First-principles data

orthorhombic ZnAs; evGW0 from r²SCAN; E_g^dir (evGW₀): 1.38 eV
CaZn2P2 [P-3m1]; evGW0 from r²SCAN; E_g^dir (evGW₀): 2.18 eV
LiBi4Nb3O14 [C2/c]; evGW0 from r²SCAN; E_g^dir (evGW₀): 4.43 eV [measured: band gap 3.0 eV]
GaGeO3 [P-31m]; evGW0 from r²SCAN; E_g^dir (evGW₀): 5.02 eV
elpasolite Cs2KInF6 [Fm-3m]; evGW0 from r²SCAN; E_g^dir (evGW₀): 10.66 eV
CuPt-ordered GaAlAs2; evGW0 from r²SCAN; E_g^dir (evGW₀): 2.07 eV
Mg2CdZnO4 [I-42m]; evGW0 from r²SCAN; E_g^dir (evGW₀): 3.96 eV
Ba3Sn2O7 [I4/mmm]; evGW0 from r²SCAN; E_g^dir (evGW₀): 4.64 eV